According to HSE06 (relaxed in HSE06), F on O's site in amorphous In-Zn oxide (In:Zn = 1:3) (at an O site originally bonded to Zn at 2.02 Å, In at 2.11 Å, In at 2.11 Å, In at 2.45 Å, Fermi level at the conduction band minimum, against ½F2 and ½O2) (remark: a learned potential made the glass; not checked against measurements; one site in one model) has a formation energy (charge +1) of -1.31 eV.
At the r²SCAN+rVV10 level, a shorted capacitor of wurtzite AlN (0001) between Mo(110) electrodes (10 cation planes thick, bcc Mo strained to fit the film, abrupt single-domain model) (remark: not checked against measurements) shows a lower principal strain of the electrode to fit the film (positive if tensile) of -1.3 % and a higher principal strain of the electrode to fit the film (positive if tensile) of 0.8 %.
According to LC-ωPBE-D3(BJ)/SMD//B3LYP-D4 with no outer waters, the aqueous conversion of [Sb(C2O4)(OH)2]⁻ (seesaw, singlet, ligand bound by 2 carboxyl O) to [Sb(C2O4)(OH)2(H2O)]⁻ (square pyramidal, singlet, ligand bound by 2 carboxyl O) (balanced by liquid water; ligand, in any protonation state: oxalate) (remark: not checked against measurements) has a standard Gibbs energy change at 25 °C of 17.9 kJ/mol.
According to LAK, B2 MgAg (Pm-3m, cubic) (remark: not checked against measurements) has a ballistic conductance per area (across the (001) plane) of 0.794 ×10¹⁵ S/m², a ballistic conductance per area (across the (110) plane) of 0.798 ×10¹⁵ S/m², a ballistic conductance per area (across the (111) plane) of 0.850 ×10¹⁵ S/m² and a ballistic conductance per area (mean over all planes) of 0.813 ×10¹⁵ S/m².
At the DD-PBE0 level, an O2 molecule at an interstitial site in amorphous InGaZnO with an In:Ga:Zn ratio of 1:2:1 (at a site beside a void where it rests at charge 0 as a triplet O2 molecule, with O bonded to In at 2.59 Å, and O bonded to In at 2.45 Å) (remark: a learned potential made the glass; not checked against measurements, and a related check on crystals missed; one site in one model; includes a lasting rearrangement of the glass) shows a transition level below conduction band (0/-1) of 1.87 eV and a transition level below conduction band (-1/-2) of 0.94 eV.
At the r2SCAN level, the O-site N dopant in amorphous InGaZnO (In/Ga/Zn = 2/1/2) (O site with Zn–O = 1.97 Å and In–O = 2.04, 2.09 Å before defect formation) (remark: a learned potential made the glass; not checked against measurements, and a related check on crystals missed; a single hole may be bound too weakly; one site in one model; in a larger cell the conduction band may take its electrons) shows an effective correlation energy U of 0.74 eV.
According to r2SCAN, the 24 Zn atoms in a-InGaZnO4 at a low density of 4.75 g/cm³ (undefected host, quenched structure no. 7) (remark: such values missed their lab check; a learned potential made the glass) has a mean size of the quadrupole coupling C_Q of ⁶⁷Zn (over all) of 27.0 MHz, a mean size of the quadrupole coupling C_Q of ⁶⁷Zn (over the 3 bonded to 3 O) of 51.3 MHz and a mean size of the quadrupole coupling C_Q of ⁶⁷Zn (over the 21 bonded to 4 O) of 23.6 MHz.
At the PBE0-D3(BJ)//ωB97X-D3(BJ) level, the gas-phase dissociation ClO3F → ClO3 + F (remark: not checked against measurements) shows a bond dissociation energy at 0 K of 2.65 eV.
At the optB88-vdW//rev-vdW-DF2 level, the reaction of adsorbed H2 with adsorbed F to give adsorbed HF and adsorbed H on Mo(110) pre-covered with 10.7 F atoms per nm² (lateral cell area: 1.12 nm²) (remark: the same calculation in rev-vdW-DF2 missed its lab check on clean surfaces' barriers; an adsorbed state may be short-lived; the layer has a lower arrangement that the search missed) shows a reverse activation barrier from the separately adsorbed products of 0.71 eV.
According to LAK on r²SCAN geometries, an O atom (bonded to 3 In; 2.67 Å from the defect) at interstitial H (charge -1; as a hydroxyl; nearest metals Ga at 2.4 Å, In at 2.7 Å, In at 2.7 Å, In at 2.8 Å and In at 2.8 Å) in amorphous 2:1:1 indium-gallium-zinc oxide (remark: such values missed their lab check; a learned potential made the glass; metals trap two of the electrons, and in HSE06 such forms are almost never as stable as charge +1) has a quadrupole coupling C_Q of ¹⁷O of 4.17 MHz.
At the HSE06 level, the point defect Pt_Hf in HfZrO4 (hafnium zirconate) (Pc, monoclinic) (total magnetization (μB): 0 for q = 0, 1 for q = -1) (remark: such barriers missed their lab check, and real ones can be far lower) shows a Marcus capture barrier (electron capture at charge 0) of 0.15 eV.
At the DD-PBE0 level, O vacancy in amorphous In–Zn–O with a cation ratio In:Zn of 1:2 (site-averaged, Fermi level at the conduction band minimum (n-type limit), ½O2 reference) (remark: a learned potential made the glass; not checked against measurements; some of its traps are shallow in r2SCAN, and may ionise in a larger cell) shows a formation energy (charge 0) of 3.17 eV.
At the RPBE//rev-vdW-DF2 level, Al(N(CH3)2)(EtCp) adsorbed on Al/Co-terminated CoAl(110) (remark: the same calculation in rev-vdW-DF2 missed its lab check) shows a formation energy (against Al(s), CH4(g), NH3(g) and H2(g)) of 9.20 eV.
According to harmonic transition-state theory on r²SCAN+rVV10//rev-vdW-DF2, the Ir(211) surface reaction between an adsorbed hfac ligand and NH3* that produces H(hfac)* and NH2* (Hhfac: hexafluoroacetylacetone (enol), hfac: hexafluoroacetylacetonate) (remark: the same calculation in rev-vdW-DF2 missed its lab check on barriers; a lower minimum lies just before the saddle) has a log10 of the forward rate constant in s⁻¹ (200 °C, per site at unit coverages) of -0.2, a log10 of the forward rate constant in s⁻¹ (300 °C, per site at unit coverages) of 2.0 and a log10 of the forward rate constant in s⁻¹ (400 °C, per site at unit coverages) of 3.5.
At the r²SCAN+rVV10 level, an O atom (in O4Ru; bonded to Ru; one of 2 alike) of reacted RuO4 (turned into CH3O4Ru (with CH3 from the slab, on Si)) on amorphous SiO2 with 4.1 Si-CH3 per nm² (coverage 0.69 per nm²) (remark: one small patch, and a learned potential made the glass; other products may be lower) shows a bond length O-Ru of 1.68 Å and a height above the adsorbate-free surface's top heavy atom of 0.8 Å.
According to B2GP-PLYP-D3(BJ)//ωB97X-D3(BJ), the gas-phase dissociative electron attachment e⁻ + Ti(NH2)3(NMe2) → Ti(NH2)2(NMe2)⁻ + NH2 (remark: not checked against measurements; a ground state's spin is unsure) has a thermochemical threshold energy at 0 K of 4.01 eV.